DFT results

Al migration by the interstitial mechanism in TaC (Fm-3m) was studied in r²SCAN, where its QB(Al, TS) from Bader charge analysis equals 2.30 e, its μ(Al) at the transition state equals 0.0 Bohr magnetons, its relaxation volume at the saddle point equals 21.0 Å3, its closest Al-C contact in the saddle-point configuration equals 1.82 angstrom and its closest Al-Ta contact in the saddle-point configuration equals 2.18 angstrom.
Within rev-vdW-DF2, the elementary step CH3C(CH2)CH3* + * → CH3C(CH2)CH2* + H* on Mo(321) (remark: not checked against measurements) is found to have a ΔE_rxn (species adsorbed separately) of -0.91 eV.